Calculated properties

isolated slab with 2 metal-atom layers built from bulk P42/nmc HfO$_2$ in the (110) orientation, indexed in a 3.6 × 3.6 × 5.2 Å basis, double-sided H$_2$O adsorption, 2 per side per 26 Å² cell; PBEsol on r2SCAN+rVV10 geometries (remark: the same calculation in r2SCAN+rVV10 missed its lab check); specific surface energy (mean of both faces, relative to the crystal and free H2O at 0 K) -0.3 J m⁻²